r2SCAN+D3(BJ) run on monoclinic Te2P2S (space group C2/m) finished: bulk modulus K = 39 GPa
PBEsol run on hexagonal intermetallic IrAl2 (space group P-62m) finished: bulk modulus K = 183 GPa
PET-OMat-S (machine-learned potential) run on tetragonal Na2BeSiSe4 (space group I-4) (remark: doubtful: the cell is unstable against strain in DFT) finished: bulk modulus K = 33 GPa
vdW-DF2 run on cubic K2NaCuF6 (potassium sodium copper fluoride) (space group Fm-3m) (remark: not the ground state) finished: bulk modulus K = 48 GPa
HSE06 run on orthorhombic Hf4Zr2FeAs2 (hafnium zirconium iron arsenide) (space group Amm2) finished: bulk modulus K = 140 GPa
PET-MAD-S 1.6 (machine-learned potential) run on monoclinic Ca2Al3Se6 (calcium aluminum selenide) (space group C2/m) finished: bulk modulus K = 56 GPa
PBEsol run on rhombohedral Sc2AsS (space group R-3m) finished: bulk modulus K = 99 GPa
r2SCAN+D3(BJ) run on triclinic Au3Te6BrCl2 (space group P1) finished: bulk modulus K = 37 GPa